{"formula": "LaNi2Ga", "case": "(10-10) film, about 11 Å thick (on the ordered crystal's own axes), with Lu for the outermost La", "xc": "DFT (PBEsol)", "work function [eV]": 3.96}
{"formula": "Ni6Zn2C", "sg": "Fm-3m, no. 225", "case": "silver incorporated on the zinc sublattice, 1 in 8", "xc": "HISS", "remark": "doubtful", "density of states within about 0.4 eV of the Fermi level [states/eV per atom]": 0.171}
{"formula": "Ba3Pd2Zn4", "sg": "C2/m, no. 12", "case": "(110) surface, 8.3 Å film", "xc": "DFT-LDA", "density of states within about 0.2 eV of the Fermi level [states/eV per atom]": 0.571}
{"formula": "Ca4SnGeTe6", "sg": "C2/m, no. 12", "xc": "DFT (PBEsol)", "hole mass (harmonic mean over directions) [m_e]": 0.319, "shear modulus (Hill average) [GPa]": 25.63, "Young's modulus (Hill average) [GPa]": 64.24, "highest zone-centre vibration of the computed cell [cm⁻¹]": 201.5, "Poisson's ratio (Hill average)": 0.253, "longitudinal speed of sound in a polycrystal [km/s]": 3.910}
{"formula": "ZrIr5P", "sg": "P4/mmm, no. 123", "case": "niobium incorporated on the zirconium sublattice, 1 in 4", "xc": "DFT-LDA", "density of states within about 0.4 eV of the Fermi level [states/eV per atom]": 0.567}
{"formula": "Li3TaO4", "sg": "P2/c", "case": "Zn substituting for Li (site 3 of 3), 1 in 12", "xc": "DFT (PBEsol)", "remark": "doubtful", "net spin moment of the cell [μB]": 0.938}
{"formula": "Ba5Sr3Ca2Zn2", "sg": "Imm2, no. 44", "xc": "PET-OMat-S (machine-learned potential)", "shear modulus (Hill average) [GPa]": 7.64, "Young's modulus (Hill average) [GPa]": 19.02, "highest zone-centre vibration of the computed cell [cm⁻¹]": 119.6, "energy of mixing from Ba4CaZn and Sr4CaZn in the P4/mmm structure [meV/atom]": -0.003, "Poisson's ratio (Hill average)": 0.244, "longitudinal speed of sound in a polycrystal [km/s]": 2.595}
{"formula": "YAgSe2", "sg": "P-3m1, no. 164", "xc": "DFT (r2SCAN)", "hole mass (harmonic mean over directions) [m_e]": 0.350}
{"formula": "Zr3Al2O", "sg": "P4132, no. 213", "case": "(001) surface, 3.7 Å film", "xc": "DFT (r2SCAN)", "surface energy [J/m²]": 2.00}
{"formula": "MgHg2SeTe2", "sg": "Cm, no. 8", "case": "(010) surface, 9.0 Å film", "xc": "PBEsol+D3", "ionization potential [eV]": 5.39}
{"formula": "TiSiC2", "sg": "P-4m2", "xc": "DFT (r2SCAN)", "hole mass (harmonic mean over directions) [m_e]": 0.742}
{"formula": "LaGa2Si2", "sg": "P-3m1", "case": "(10-11) surface, 13.0 Å film", "xc": "DFT (r2SCAN)", "mean distance to the nearest neighbour [Å]": 2.598, "distance between the film's outermost nuclei [Å]": 10.34, "shortest distance between two atoms [Å]": 2.448}